Relaxed structures from a DFT study of the reaction NH3(g) + Cl* → NH2* + HCl(g) (exchange with a surface group; the molecule's H atom bonds to the surface group's Cl atom, and the rest of the molecule stays on the surface) at a surface Ga atom on otherwise clean GaN(10-10)

They can include metastable forms and reference structures, such as a clean host or a free molecule. Learned potentials proposed many of the starting structures, and made any amorphous part.

A slab (ClGa48H20N49), relaxed in r2SCAN+rVV10 with the first 48 atoms held:
118
Lattice="12.7076 0 0 0 10.3482 0 0 0 22.5" pbc="T T F"
H 0 4.658 6
H 3.177 4.658 6
H 6.354 4.658 6
H 9.531 4.658 6
H 0 9.832 6
H 3.177 9.832 6
H 6.354 9.832 6
H 9.531 9.832 6
H 0 2.281 6.529
H 3.177 2.281 6.529
H 6.354 2.281 6.529
H 9.531 2.281 6.529
H 0 7.455 6.529
H 3.177 7.455 6.529
H 6.354 7.455 6.529
H 9.531 7.455 6.529
Ga 0 0 7.483
Ga 3.177 0 7.483
Ga 6.354 0 7.483
Ga 9.531 0 7.483
N 0 1.949 7.483
N 3.177 1.949 7.483
N 6.354 1.949 7.483
N 9.531 1.949 7.483
Ga 0 5.174 7.483
Ga 3.177 5.174 7.483
Ga 6.354 5.174 7.483
Ga 9.531 5.174 7.483
N 0 7.123 7.483
N 3.177 7.123 7.483
N 6.354 7.123 7.483
N 9.531 7.123 7.483
Ga 1.589 2.587 8.4
Ga 4.765 2.587 8.4
Ga 7.942 2.587 8.4
Ga 11.119 2.587 8.4
N 1.589 4.536 8.4
N 4.765 4.536 8.4
N 7.942 4.536 8.4
N 11.119 4.536 8.4
Ga 1.589 7.761 8.4
Ga 4.765 7.761 8.4
Ga 7.942 7.761 8.4
Ga 11.119 7.761 8.4
N 1.589 9.71 8.4
N 4.765 9.71 8.4
N 7.942 9.71 8.4
N 11.119 9.71 8.4
N 1.595 1.929 10.222
N 4.774 1.927 10.217
N 7.935 1.93 10.222
N 11.112 1.929 10.224
Ga 1.585 5.129 10.242
Ga 4.769 5.136 10.234
Ga 7.945 5.125 10.243
N 1.589 7.095 10.221
N 4.765 7.099 10.22
N 7.942 7.093 10.218
N 11.12 7.094 10.22
Ga 1.586 10.314 10.244
Ga 4.767 10.316 10.243
Ga 7.945 10.32 10.238
Ga 11.118 10.315 10.244
Ga 11.115 5.127 10.25
Ga 0.001 2.583 11.105
Ga 3.197 2.569 11.126
Ga 9.51 2.585 11.135
Ga 3.174 7.773 11.096
Ga 6.358 7.766 11.096
Ga 9.531 7.754 11.104
Ga 12.706 7.761 11.105
Ga 6.352 2.571 11.16
N 0.002 4.522 11.168
N 3.189 4.516 11.157
N 6.343 4.518 11.159
N 9.527 4.524 11.169
N 3.176 9.703 11.159
N 6.361 9.698 11.156
N 9.528 9.691 11.159
N 12.705 9.697 11.164
N 0.007 1.906 12.998
N 3.187 1.923 12.99
N 6.348 1.933 13.005
N 9.519 1.913 12.997
Ga 3.134 5.134 13.016
Ga 6.424 5.117 13.023
N -0.001 7.077 12.998
N 3.176 7.074 12.99
N 6.359 7.071 12.988
N 9.529 7.075 12.996
Ga 9.508 5.114 13.099
Ga 12.702 5.128 13.094
Ga 3.172 10.324 13.085
Ga 6.356 10.336 13.059
Ga 9.538 10.319 13.06
Ga 12.706 10.309 13.088
Ga 1.599 2.717 13.64
Ga 11.113 2.719 13.614
Ga 1.587 7.903 13.63
Ga 4.77 7.911 13.592
Ga 7.944 7.899 13.628
Ga 11.116 7.9 13.63
N 4.768 4.506 13.844
Ga 4.765 2.56 13.897
Ga 7.936 2.659 13.87
N 1.596 4.517 13.896
N 7.935 4.513 13.924
N 11.115 4.509 13.895
N 1.589 9.69 13.888
N 4.772 9.689 13.853
N 7.944 9.695 13.904
N 11.113 9.692 13.896
H 4.765 4.778 14.827
H 7.982 0.67 15.363
N 7.916 1.67 15.637
H 7.021 1.813 16.11
Cl 4.676 2.135 16.065
H 8.666 1.907 16.277

A slab (Ga48H19N49), relaxed in r2SCAN+rVV10 with the first 48 atoms held:
116
Lattice="12.7076 0 0 0 10.3482 0 0 0 22.5" pbc="T T F"
H 0 4.658 6
H 3.177 4.658 6
H 6.354 4.658 6
H 9.531 4.658 6
H 0 9.832 6
H 3.177 9.832 6
H 6.354 9.832 6
H 9.531 9.832 6
H 0 2.281 6.529
H 3.177 2.281 6.529
H 6.354 2.281 6.529
H 9.531 2.281 6.529
H 0 7.455 6.529
H 3.177 7.455 6.529
H 6.354 7.455 6.529
H 9.531 7.455 6.529
Ga 0 0 7.483
Ga 3.177 0 7.483
Ga 6.354 0 7.483
Ga 9.531 0 7.483
N 0 1.949 7.483
N 3.177 1.949 7.483
N 6.354 1.949 7.483
N 9.531 1.949 7.483
Ga 0 5.174 7.483
Ga 3.177 5.174 7.483
Ga 6.354 5.174 7.483
Ga 9.531 5.174 7.483
N 0 7.123 7.483
N 3.177 7.123 7.483
N 6.354 7.123 7.483
N 9.531 7.123 7.483
Ga 1.589 2.587 8.4
Ga 4.765 2.587 8.4
Ga 7.942 2.587 8.4
Ga 11.119 2.587 8.4
N 1.589 4.536 8.4
N 4.765 4.536 8.4
N 7.942 4.536 8.4
N 11.119 4.536 8.4
Ga 1.589 7.761 8.4
Ga 4.765 7.761 8.4
Ga 7.942 7.761 8.4
Ga 11.119 7.761 8.4
N 1.589 9.71 8.4
N 4.765 9.71 8.4
N 7.942 9.71 8.4
N 11.119 9.71 8.4
N 1.573 1.922 10.196
N 4.779 1.922 10.196
N 7.929 1.935 10.245
N 11.135 1.933 10.244
Ga 1.576 5.129 10.24
Ga 4.769 5.14 10.229
Ga 7.945 5.125 10.248
N 1.581 7.092 10.217
N 4.776 7.098 10.217
N 7.94 7.094 10.225
N 11.12 7.094 10.222
Ga 1.58 10.314 10.237
Ga 4.767 10.314 10.236
Ga 7.945 10.317 10.248
Ga 11.125 5.123 10.255
Ga 11.124 10.316 10.252
Ga 3.173 2.581 11.06
Ga 9.536 2.584 11.123
N 3.189 4.527 11.138
Ga 3.174 7.752 11.083
Ga 6.357 7.774 11.103
Ga 9.534 7.761 11.108
Ga 12.706 7.763 11.114
N 3.176 9.672 11.122
Ga 0.037 2.576 11.175
Ga 6.318 2.568 11.159
N 0.006 4.516 11.177
N 6.339 4.513 11.174
N 9.527 4.522 11.175
N 0.003 9.702 11.177
N 6.352 9.708 11.172
N 9.531 9.698 11.168
N 3.171 1.893 12.802
N 9.532 1.912 13.022
Ga 3.11 5.127 13.001
Ga 6.387 5.128 13.032
N 0.006 7.065 13
N 3.184 7.073 12.98
N 6.345 7.076 13.005
N 9.53 7.076 13.002
Ga 3.162 10.322 12.999
N 0.073 1.923 13.091
N 6.288 1.934 13.085
Ga 0.03 5.101 13.108
Ga 9.54 5.125 13.1
Ga 0.013 10.327 13.113
Ga 6.349 10.33 13.098
Ga 9.536 10.31 13.095
Ga 1.591 7.898 13.625
Ga 4.755 7.934 13.6
Ga 7.944 7.904 13.63
Ga 11.128 7.895 13.632
Ga 7.925 2.717 13.656
Ga 11.153 2.714 13.662
Ga 4.601 2.539 13.89
Ga 1.753 2.655 13.89
N 1.614 4.511 13.916
N 4.753 4.483 13.866
N 7.933 4.518 13.908
N 11.125 4.511 13.902
N 1.613 9.687 13.89
N 4.741 9.718 13.879
N 7.937 9.693 13.895
N 11.124 9.685 13.897
H 4.725 4.807 14.833
N 3.246 2.246 15.373
H 3.238 1.273 15.677
H 3.252 2.821 16.211

A slab (ClGa48H17N48), relaxed in r2SCAN+rVV10 with the first 48 atoms held:
114
Lattice="12.7076 0 0 0 10.3482 0 0 0 25" pbc="T T F"
H 0 4.658 6
H 3.177 4.658 6
H 6.354 4.658 6
H 9.531 4.658 6
H 0 9.832 6
H 3.177 9.832 6
H 6.354 9.832 6
H 9.531 9.832 6
H 0 2.281 6.529
H 3.177 2.281 6.529
H 6.354 2.281 6.529
H 9.531 2.281 6.529
H 0 7.455 6.529
H 3.177 7.455 6.529
H 6.354 7.455 6.529
H 9.531 7.455 6.529
Ga 0 0 7.483
Ga 3.177 0 7.483
Ga 6.354 0 7.483
Ga 9.531 0 7.483
N 0 1.949 7.483
N 3.177 1.949 7.483
N 6.354 1.949 7.483
N 9.531 1.949 7.483
Ga 0 5.174 7.483
Ga 3.177 5.174 7.483
Ga 6.354 5.174 7.483
Ga 9.531 5.174 7.483
N 0 7.123 7.483
N 3.177 7.123 7.483
N 6.354 7.123 7.483
N 9.531 7.123 7.483
Ga 1.589 2.587 8.4
Ga 4.765 2.587 8.4
Ga 7.942 2.587 8.4
Ga 11.119 2.587 8.4
N 1.589 4.536 8.4
N 4.765 4.536 8.4
N 7.942 4.536 8.4
N 11.119 4.536 8.4
Ga 1.589 7.761 8.4
Ga 4.765 7.761 8.4
Ga 7.942 7.761 8.4
Ga 11.119 7.761 8.4
N 1.589 9.71 8.4
N 4.765 9.71 8.4
N 7.942 9.71 8.4
N 11.119 9.71 8.4
N 1.595 1.93 10.224
N 4.765 1.923 10.214
N 7.936 1.93 10.224
N 11.119 1.926 10.224
Ga 1.586 5.129 10.243
Ga 4.765 5.139 10.233
Ga 7.944 5.129 10.243
Ga 11.119 5.131 10.249
N 1.589 7.094 10.221
N 4.765 7.1 10.221
N 7.942 7.094 10.221
N 11.119 7.096 10.221
Ga 1.586 10.314 10.243
Ga 4.765 10.309 10.244
Ga 7.944 10.314 10.243
Ga 11.119 10.308 10.246
Ga 0.005 2.584 11.113
Ga 3.194 2.569 11.134
Ga 6.336 2.569 11.134
Ga 9.526 2.584 11.113
Ga 0 7.761 11.109
Ga 3.173 7.772 11.1
Ga 6.357 7.772 11.1
Ga 9.531 7.761 11.109
N 0.003 4.522 11.168
N 3.19 4.515 11.159
N 6.341 4.515 11.159
N 9.528 4.522 11.168
N 0 9.696 11.161
N 3.173 9.701 11.156
N 6.358 9.701 11.156
N 9.531 9.697 11.161
N 0.003 1.905 13.005
N 3.194 1.923 12.994
N 6.337 1.923 12.995
N 9.527 1.906 13.005
Ga 3.134 5.129 13.02
Ga 6.397 5.129 13.02
N 0.001 7.074 12.999
N 3.174 7.069 12.991
N 6.357 7.069 12.991
N 9.53 7.074 12.999
Ga 0 5.127 13.095
Ga 9.531 5.127 13.095
Ga -0.001 10.306 13.087
Ga 3.171 10.324 13.084
Ga 6.36 10.324 13.084
Ga 9.532 10.306 13.087
Ga 11.119 2.719 13.643
Ga 1.588 7.901 13.635
Ga 4.765 7.907 13.6
Ga 7.943 7.901 13.635
Ga 11.119 7.896 13.638
Ga 1.603 2.709 13.651
Ga 7.928 2.709 13.651
N 4.765 9.683 13.843
Ga 4.765 2.551 13.937
N 1.596 4.51 13.895
N 4.765 4.502 13.851
N 7.935 4.51 13.895
N 11.119 4.511 13.896
N 1.589 9.689 13.882
N 7.942 9.689 13.882
N 11.119 9.686 13.887
H 4.765 4.775 14.835
Cl 4.764 2.105 16.059

A slab (ClGa48H20N49), relaxed in r2SCAN+rVV10 with the first 48 atoms held:
118
Lattice="12.7076 0 0 0 10.3482 0 0 0 25" pbc="T T F"
H 0 4.658 6
H 3.177 4.658 6
H 6.354 4.658 6
H 9.531 4.658 6
H 0 9.832 6
H 3.177 9.832 6
H 6.354 9.832 6
H 9.531 9.832 6
H 0 2.281 6.529
H 3.177 2.281 6.529
H 6.354 2.281 6.529
H 9.531 2.281 6.529
H 0 7.455 6.529
H 3.177 7.455 6.529
H 6.354 7.455 6.529
H 9.531 7.455 6.529
Ga 0 0 7.483
Ga 3.177 0 7.483
Ga 6.354 0 7.483
Ga 9.531 0 7.483
N 0 1.949 7.483
N 3.177 1.949 7.483
N 6.354 1.949 7.483
N 9.531 1.949 7.483
Ga 0 5.174 7.483
Ga 3.177 5.174 7.483
Ga 6.354 5.174 7.483
Ga 9.531 5.174 7.483
N 0 7.123 7.483
N 3.177 7.123 7.483
N 6.354 7.123 7.483
N 9.531 7.123 7.483
Ga 1.589 2.587 8.4
Ga 4.765 2.587 8.4
Ga 7.942 2.587 8.4
Ga 11.119 2.587 8.4
N 1.589 4.536 8.4
N 4.765 4.536 8.4
N 7.942 4.536 8.4
N 11.119 4.536 8.4
Ga 1.589 7.761 8.4
Ga 4.765 7.761 8.4
Ga 7.942 7.761 8.4
Ga 11.119 7.761 8.4
N 1.589 9.71 8.4
N 4.765 9.71 8.4
N 7.942 9.71 8.4
N 11.119 9.71 8.4
N 1.595 1.929 10.222
N 4.774 1.927 10.217
N 7.935 1.93 10.222
N 11.112 1.929 10.224
Ga 1.585 5.129 10.242
Ga 4.769 5.136 10.234
Ga 7.945 5.125 10.243
N 1.589 7.095 10.221
N 4.765 7.099 10.221
N 7.942 7.093 10.218
N 11.12 7.094 10.22
Ga 1.586 10.314 10.244
Ga 4.767 10.316 10.243
Ga 7.945 10.32 10.238
Ga 11.118 10.315 10.244
Ga 11.115 5.127 10.25
Ga 0.001 2.583 11.105
Ga 3.197 2.569 11.126
Ga 9.51 2.585 11.135
Ga 3.174 7.773 11.096
Ga 6.358 7.766 11.096
Ga 9.531 7.754 11.104
Ga 12.706 7.761 11.105
Ga 6.352 2.571 11.16
N 0.002 4.522 11.168
N 3.189 4.516 11.158
N 6.343 4.518 11.159
N 9.527 4.524 11.169
N 3.176 9.703 11.159
N 6.361 9.698 11.156
N 9.528 9.691 11.159
N 12.705 9.697 11.164
N 0.007 1.906 12.998
N 3.187 1.923 12.99
N 6.348 1.933 13.005
N 9.519 1.913 12.997
Ga 3.134 5.134 13.016
Ga 6.424 5.117 13.023
N -0.001 7.077 12.998
N 3.176 7.074 12.99
N 6.359 7.071 12.988
N 9.529 7.075 12.996
Ga 9.508 5.114 13.099
Ga 12.702 5.129 13.094
Ga 3.172 10.324 13.085
Ga 6.356 10.336 13.059
Ga 9.538 10.319 13.06
Ga 12.706 10.309 13.088
Ga 1.599 2.718 13.64
Ga 11.113 2.719 13.614
Ga 1.587 7.903 13.63
Ga 4.77 7.911 13.592
Ga 7.944 7.899 13.628
Ga 11.116 7.9 13.63
N 4.768 4.507 13.844
Ga 4.765 2.56 13.897
Ga 7.936 2.659 13.87
N 1.596 4.517 13.896
N 7.935 4.513 13.924
N 11.115 4.51 13.895
N 1.589 9.69 13.889
N 4.772 9.689 13.853
N 7.944 9.695 13.904
N 11.113 9.692 13.896
H 4.764 4.778 14.827
H 7.983 0.67 15.364
N 7.916 1.671 15.637
H 7.02 1.813 16.109
Cl 4.676 2.135 16.065
H 8.665 1.909 16.278

A slab (ClGa48H20N49), relaxed in r2SCAN+rVV10 with the first 48 atoms held:
118
Lattice="12.7076 0 0 0 10.3482 0 0 0 25" pbc="T T F"
H 0 4.658 6
H 3.177 4.658 6
H 6.354 4.658 6
H 9.531 4.658 6
H 0 9.832 6
H 3.177 9.832 6
H 6.354 9.832 6
H 9.531 9.832 6
H 0 2.281 6.529
H 3.177 2.281 6.529
H 6.354 2.281 6.529
H 9.531 2.281 6.529
H 0 7.455 6.529
H 3.177 7.455 6.529
H 6.354 7.455 6.529
H 9.531 7.455 6.529
Ga 0 0 7.483
Ga 3.177 0 7.483
Ga 6.354 0 7.483
Ga 9.531 0 7.483
N 0 1.949 7.483
N 3.177 1.949 7.483
N 6.354 1.949 7.483
N 9.531 1.949 7.483
Ga 0 5.174 7.483
Ga 3.177 5.174 7.483
Ga 6.354 5.174 7.483
Ga 9.531 5.174 7.483
N 0 7.123 7.483
N 3.177 7.123 7.483
N 6.354 7.123 7.483
N 9.531 7.123 7.483
Ga 1.589 2.587 8.4
Ga 4.765 2.587 8.4
Ga 7.942 2.587 8.4
Ga 11.119 2.587 8.4
N 1.589 4.536 8.4
N 4.765 4.536 8.4
N 7.942 4.536 8.4
N 11.119 4.536 8.4
Ga 1.589 7.761 8.4
Ga 4.765 7.761 8.4
Ga 7.942 7.761 8.4
Ga 11.119 7.761 8.4
N 1.589 9.71 8.4
N 4.765 9.71 8.4
N 7.942 9.71 8.4
N 11.119 9.71 8.4
N 1.595 1.929 10.221
N 4.774 1.927 10.217
N 7.935 1.93 10.222
N 11.112 1.929 10.224
Ga 1.585 5.129 10.242
Ga 4.769 5.136 10.234
Ga 7.945 5.125 10.243
N 1.589 7.095 10.221
N 4.765 7.099 10.221
N 7.942 7.093 10.218
N 11.12 7.095 10.22
Ga 1.586 10.314 10.244
Ga 4.767 10.316 10.243
Ga 7.945 10.32 10.238
Ga 11.118 10.315 10.244
Ga 11.115 5.127 10.25
Ga 0.001 2.583 11.105
Ga 3.197 2.569 11.125
Ga 9.51 2.585 11.135
Ga 3.174 7.773 11.096
Ga 6.358 7.766 11.096
Ga 9.531 7.754 11.104
Ga 12.706 7.761 11.106
Ga 6.352 2.571 11.16
N 0.003 4.522 11.168
N 3.189 4.516 11.157
N 6.343 4.518 11.159
N 9.526 4.524 11.169
N 3.175 9.703 11.159
N 6.361 9.698 11.156
N 9.528 9.691 11.159
N 12.705 9.697 11.164
N 0.007 1.907 12.998
N 3.187 1.923 12.99
N 6.348 1.933 13.005
N 9.519 1.914 12.996
Ga 3.135 5.134 13.016
Ga 6.424 5.117 13.023
N -0.001 7.078 12.998
N 3.176 7.074 12.99
N 6.359 7.071 12.988
N 9.529 7.076 12.996
Ga 9.508 5.114 13.099
Ga 12.702 5.129 13.094
Ga 3.172 10.324 13.085
Ga 6.356 10.336 13.059
Ga 9.538 10.319 13.06
Ga 12.706 10.309 13.088
Ga 1.599 2.718 13.64
Ga 11.113 2.72 13.614
Ga 1.587 7.903 13.63
Ga 4.77 7.911 13.592
Ga 7.944 7.899 13.629
Ga 11.116 7.9 13.631
N 4.768 4.507 13.844
Ga 4.766 2.559 13.897
Ga 7.936 2.659 13.871
N 1.596 4.517 13.896
N 7.935 4.513 13.924
N 11.115 4.51 13.895
N 1.589 9.691 13.888
N 4.772 9.689 13.853
N 7.943 9.695 13.904
N 11.113 9.692 13.896
H 4.765 4.778 14.827
H 7.976 0.666 15.355
N 7.919 1.666 15.635
H 7.027 1.813 16.113
Cl 4.677 2.134 16.065
H 8.674 1.894 16.272

A slab (Ga48H19N49), relaxed in r2SCAN+rVV10 with the first 48 atoms held:
116
Lattice="12.7076 0 0 0 10.3482 0 0 0 25" pbc="T T F"
H 0 4.658 6
H 3.177 4.658 6
H 6.354 4.658 6
H 9.531 4.658 6
H 0 9.832 6
H 3.177 9.832 6
H 6.354 9.832 6
H 9.531 9.832 6
H 0 2.281 6.529
H 3.177 2.281 6.529
H 6.354 2.281 6.529
H 9.531 2.281 6.529
H 0 7.455 6.529
H 3.177 7.455 6.529
H 6.354 7.455 6.529
H 9.531 7.455 6.529
Ga 0 0 7.483
Ga 3.177 0 7.483
Ga 6.354 0 7.483
Ga 9.531 0 7.483
N 0 1.949 7.483
N 3.177 1.949 7.483
N 6.354 1.949 7.483
N 9.531 1.949 7.483
Ga 0 5.174 7.483
Ga 3.177 5.174 7.483
Ga 6.354 5.174 7.483
Ga 9.531 5.174 7.483
N 0 7.123 7.483
N 3.177 7.123 7.483
N 6.354 7.123 7.483
N 9.531 7.123 7.483
Ga 1.589 2.587 8.4
Ga 4.765 2.587 8.4
Ga 7.942 2.587 8.4
Ga 11.119 2.587 8.4
N 1.589 4.536 8.4
N 4.765 4.536 8.4
N 7.942 4.536 8.4
N 11.119 4.536 8.4
Ga 1.589 7.761 8.4
Ga 4.765 7.761 8.4
Ga 7.942 7.761 8.4
Ga 11.119 7.761 8.4
N 1.589 9.71 8.4
N 4.765 9.71 8.4
N 7.942 9.71 8.4
N 11.119 9.71 8.4
N 1.586 1.923 10.22
N 4.765 1.923 10.219
N 7.945 1.923 10.219
N 11.119 1.924 10.22
Ga 1.588 5.143 10.243
Ga 4.765 5.148 10.234
Ga 7.943 5.143 10.243
Ga 11.119 5.135 10.248
N 1.6 7.102 10.224
N 4.765 7.099 10.217
N 7.93 7.102 10.224
N 11.119 7.097 10.221
Ga 1.589 10.3 10.245
Ga 4.765 10.3 10.244
Ga 7.942 10.3 10.245
Ga 11.119 10.304 10.246
Ga -0.001 2.588 11.104
Ga 3.175 2.578 11.095
Ga 6.356 2.577 11.095
Ga 9.532 2.587 11.104
Ga 0.006 7.757 11.106
Ga 3.201 7.765 11.148
Ga 6.33 7.765 11.147
Ga 9.525 7.757 11.106
N 0.004 4.523 11.168
N 3.189 4.516 11.168
N 6.342 4.516 11.168
N 9.527 4.523 11.168
N -0.001 9.694 11.16
N 3.176 9.701 11.153
N 6.355 9.701 11.153
N 9.532 9.694 11.16
N 0 1.903 12.994
N 3.168 1.899 12.988
N 6.362 1.899 12.988
N 9.531 1.903 12.994
Ga 3.128 5.18 13.032
Ga 6.403 5.18 13.031
N 3.194 7.098 12.999
N 6.337 7.097 12.999
N 9.534 7.078 12.999
N 12.705 7.078 12.999
Ga 9.534 5.136 13.095
Ga 12.704 5.136 13.096
Ga 0.004 10.301 13.084
Ga 3.201 10.266 13.079
Ga 6.33 10.266 13.08
Ga 9.526 10.301 13.084
Ga 4.765 2.617 13.634
Ga 1.583 2.723 13.628
Ga 7.947 2.723 13.628
Ga 11.119 2.72 13.634
Ga 1.601 7.895 13.625
Ga 7.93 7.895 13.625
Ga 11.119 7.904 13.633
N 1.597 4.513 13.9
N 4.765 4.475 13.87
N 7.933 4.514 13.899
N 11.119 4.509 13.9
N 1.591 9.688 13.882
N 4.765 9.695 13.896
N 7.94 9.688 13.882
N 11.119 9.695 13.889
Ga 4.765 7.824 14.02
H 4.765 4.923 14.805
N 4.766 6.8 15.619
H 3.966 7.014 16.208
H 5.575 7.005 16.2
